DFT results

PBEsol on HSE06 geometries gives the point defect Y$_{\mathrm{Al}}$ in α-alumina (charge +1, spin 1/2, about C1 symmetry, nucleus: Al with 6 O at 1.84 to 1.98 Å, 1.88 Å from the atom with the most spin) an aluminum-27 nuclear quadrupole coupling eQV_zz/h of -2.06 MHz and a net spin within the atom's Voronoi cell of -0.004 electrons.
PBEsol on HSE06 geometries gives a vacancy of Al next to interstitial H in wurtzite AlN (P63mc) (charge -1, spin 1/2, about Cs symmetry, nucleus: Al with 4 N at 1.87 to 1.93 Å, 1.87 Å from the atom with the most spin, mean of 2 alike) an aluminum-27 nuclear quadrupole coupling eQV_zz/h of 6.22 MHz and a net spin within the atom's Voronoi cell of -0.001 electrons.